{"compound": "clean TiN(100) surface", "system": "reaction C4H11O3Si* + H2 → Si(nBu)(OH)3 + H* at a full inhibitor layer of butyltrihydroxysilane (bound by Si(nBu)(OH)3 → SiC4H11O3* + ½ H2; 5.6 per nm²), 1.78 nm² supercell, gas pressure 10 Pa", "method": "transition-state theory on optB88-vdW//r2SCAN+rVV10", "remark": "r2SCAN+rVV10 missed its lab check on layers' densities and losses; a higher saddle may lie on the way", "log10 of the site-normalized net reaction rate in s⁻¹ at 150 °C, with competing channels neglected": -32.1, "log10 of the site-normalized net reaction rate in s⁻¹ at 250 °C, with competing channels neglected": -25.4, "log10 of the site-normalized net reaction rate in s⁻¹ at 350 °C, with competing channels neglected": -20.8, "log10 of the site-normalized net reaction rate in s⁻¹ at 450 °C, with competing channels neglected": -17.4}
{"compound": "bare W(110)", "system": "reaction [C4H9S]* + AlMe2(OiPr) → Me* + [C4H9S]AlMe(OiPr) (AlMe2(OiPr) = isopropoxodimethylaluminium) at a full inhibitor layer of butanethiol (bound by BuSH → C4H9S* + ½ H2; 6.1 per nm²), 1.48 nm² cell, gas at 10 Pa", "method": "transition-state theory on rev-vdW-DF2//r2SCAN+rVV10", "remark": "not checked against measurements; an inhibitor lifts off the surface, over an unknown barrier; from a constrained structure, not a true saddle; the final products' energy is unknown; with estimated vibrations", "log10 of the site-normalized net reaction rate in s⁻¹ at 150 °C, with competing channels neglected": -42.4, "log10 of the site-normalized net reaction rate in s⁻¹ at 250 °C, with competing channels neglected": -34.8, "log10 of the site-normalized net reaction rate in s⁻¹ at 350 °C, with competing channels neglected": -29.7}
{"compound": "clean Cu(111) surface", "system": "reaction HfCp(NMe2)3 → C11H22HfN3* + H* (by C-H scission; HfCp(NMe2)3 = (cyclopentadienyl)tris(dimethylamido)hafnium) at a full inhibitor layer of butyltrihydroxysilane (bound by Si(nBu)(OH)3 → SiC4H11O3* + ½ H2; 5.4 per nm²), less one molecule per cell,, 1.48 nm² supercell, gas pressure 10 Pa", "method": "transition-state theory on optB88-vdW//r2SCAN+rVV10", "remark": "not checked against measurements; a surface atom is drawn up, over an unknown barrier; from a constrained structure, not a true saddle; the final products' energy is unknown; the inhibitors move aside, over an unknown barrier; the reference layer relaxed to a lower form; with estimated vibrations", "log10 of the site-normalized net reaction rate in s⁻¹ at 150 °C, with competing channels neglected": -32.7, "log10 of the site-normalized net reaction rate in s⁻¹ at 250 °C, with competing channels neglected": -27.0, "log10 of the site-normalized net reaction rate in s⁻¹ at 350 °C, with competing channels neglected": -23.0}
{"compound": "amorphous HfO2 with 6.7 OH/nm²", "system": "reaction O-H* + HfCpCl3 → O-HfCl3* + CpH (HfCpCl3 = trichloro(cyclopentadienyl)hafnium) at a full inhibitor layer of (dimethylamino)trimethylsilane (bound by SiMe3(NMe2) + H* → SiC3H9* + C2H7N; 2.5 per nm²), 1.19 nm² supercell, gas pressure 10 Pa", "method": "transition-state theory on HSE06-D3(BJ)//r2SCAN+rVV10", "remark": "not checked against measurements; one patch of a glass that a learned potential made; with estimated vibrations", "log10 of the site-normalized net reaction rate in s⁻¹ at 150 °C, with competing channels neglected": -13.1, "log10 of the site-normalized net reaction rate in s⁻¹ at 250 °C, with competing channels neglected": -11.2, "log10 of the site-normalized net reaction rate in s⁻¹ at 350 °C, with competing channels neglected": -9.9}
{"compound": "amorphous SiO2 with 4.1 OH/nm²", "system": "reaction O-H* + MoCl5 → O-MoCl4* + HCl at a full inhibitor layer of (dimethylamino)dimethyl(3,3,3-trifluoropropyl)silane (bound by SiMe2(C2H4CF3)(NMe2) + H* → SiC5H10F3* + C2H7N; 2.1 per nm²), 1.45 nm² supercell, gas pressure 10 Pa", "method": "transition-state theory on HSE06-D3(BJ)//r2SCAN+rVV10", "remark": "not checked against measurements; an unconfirmed saddle; one patch of a glass that a learned potential made; the slab has a lower form; with estimated vibrations", "log10 of the site-normalized net reaction rate in s⁻¹ at 250 °C, with competing channels neglected": -5.9, "log10 of the site-normalized net reaction rate in s⁻¹ at 400 °C, with competing channels neglected": -4.7, "log10 of the site-normalized net reaction rate in s⁻¹ at 550 °C, with competing channels neglected": -3.9}
{"compound": "clean Ru(0001) surface", "system": "reaction CoCp2 → C10H9Co* + H* (by C-H scission; CoCp2 = bis(cyclopentadienyl)cobalt) at a full inhibitor layer of acetylacetone (enol) (bound by Hacac → C5H7O2* + ½ H2; 2.5 per nm²), 1.57 nm² supercell, gas pressure 10 Pa", "method": "transition-state theory on rev-vdW-DF2//r2SCAN+rVV10", "remark": "not checked against measurements; an unconfirmed saddle; assumes that the H is carried off; the inhibitors move aside, over an unknown barrier; with estimated vibrations", "log10 of the site-normalized net reaction rate in s⁻¹ at 150 °C, with competing channels neglected": 0.0, "log10 of the site-normalized net reaction rate in s⁻¹ at 250 °C, with competing channels neglected": -0.2, "log10 of the site-normalized net reaction rate in s⁻¹ at 350 °C, with competing channels neglected": -0.2}
{"compound": "hydroxylated monoclinic ZrO2(-111), with 4.5 bridging OH per nm², carrying the product of Ru(C6H6)(chd) → Ru(C6H6)* + chd", "system": "reaction Ru(C6H6)* + H2 → RuH(C6H6·H)*, 1.33 nm² supercell, gas pressure 10 Pa", "method": "transition-state theory on r2SCAN+rVV10", "remark": "not checked against measurements; a lower path may exist; the path runs on past a lower product; the product can fall back, so it assumes a further step that takes 1 s; with estimated vibrations", "log10 of the site-normalized net reaction rate in s⁻¹ at 150 °C, with competing channels neglected": -9.8, "log10 of the site-normalized net reaction rate in s⁻¹ at 250 °C, with competing channels neglected": -10.1, "log10 of the site-normalized net reaction rate in s⁻¹ at 350 °C, with competing channels neglected": -10.3, "log10 of the site-normalized net reaction rate in s⁻¹ at 450 °C, with competing channels neglected": -10.4}
{"compound": "amorphous MoO3 slab with a surface OH density of 4.1 per nm², modeling the native oxide on molybdenum", "system": "reaction C2H5O* + H2O → EtOH + OH* at a full inhibitor layer of ethanol (bound by EtOH + OH* → C2H5O* + H2O; 3.4 per nm²), 1.46 nm² supercell, gas pressure 10 Pa", "method": "transition-state theory on r2SCAN+rVV10", "remark": "this method missed its lab check on layers' densities and losses; one patch of a glass that a learned potential made; the loss may only thin the layer", "log10 of the site-normalized net reaction rate in s⁻¹ at 150 °C, with competing channels neglected": -2.5, "log10 of the site-normalized net reaction rate in s⁻¹ at 250 °C, with competing channels neglected": -2.0, "log10 of the site-normalized net reaction rate in s⁻¹ at 350 °C, with competing channels neglected": -1.6, "log10 of the site-normalized net reaction rate in s⁻¹ at 450 °C, with competing channels neglected": -1.3}